Calculations on CsNbWO6 in #74 (+3% (100) biaxial strain) with DFT (r2SCAN) yield a mean electron effective mass of 0.82 electron masses.